With PET-MAD-S 1.6 (machine-learned potential), we obtain for Ba3Sn2GeF18 [R32] (remark: without LO-TO splitting) an ω_max(Γ) of 623 1/cm. Calculations on Mg2SiS4 [P-3m1] (uniaxial strain ∥ [11-20]: +1%) with DFT (PBEsol) yield a volume of 19.8 A^3/atom. With DFT (PBEsol), we obtain for Co3Al4 [I4/mmm] a heat of formation of -0.33 eV per atom. With DFT (PBEsol), we obtain for CaZrSeO6 [P312] (-0.8% biaxial strain in the (11-20) plane) an average electron effective mass of 0.54 m0. With hybrid DFT (HSE06), we obtain for Mo3InO9 [P6mm] (uniaxial strain ∥ [0001]: +1.2%) a net spin moment of 0.08 Bohr magnetons per atom. With HSE06+BSE, we obtain for C2H6Zn [P2_1/c] (at 4 GPa) a binding energy of the lowest zero-momentum exciton of 0.902 eV, a photon energy of the first optically allowed exciton resonance of 5.004 eV and a refractive index at 589 nm including excitonic effects of 2.038. With DFT (r2SCAN), we obtain for CoCu [Pm-3m] a volume of 11.1 A^3/atom. Calculations on MgHgTe2 [Pmn21] (-1.5% uniaxial strain along [010]) with vdW-DF2 yield a direction-averaged hole mass mh (harmonic mean) of 0.391 m0. Calculations on Na2AuGaF6 [C2/m] (+0.5% equibiaxial strain in (100)) with hybrid DFT (HSE06) yield an average electron effective mass of 0.80 m0. With GFN1-xTB (tight binding), we obtain for Ge5C3 [P-4m2] a DOS near EF (about ±0.2 eV) of 0.339 states/eV per atom. With SevenNet-l3i5 (machine-learned potential), we obtain for Cd3Dy [I4/mmm] (uniaxial strain ∥ [110]: -2.4%) (remark: doubtful) a total energy per atom referenced to zero strain of 0.539 meV per atom and a σ (uniaxial, tension positive) of -0.333 GPa. Calculations on C4H5Br3O3 [P-1] (at 6 GPa) with HSE06+D3 yield a computed Eg (direct) of 4.590 eV.